[r2SCAN] AlGa2Ca5 [Fmmm], neutral v(Ca) defect (8-fold site), calculated in a cell of 32 atoms: D(E) averaged from about 0.4 eV below to about 0.4 eV above EF = 0.768 states/eV per atom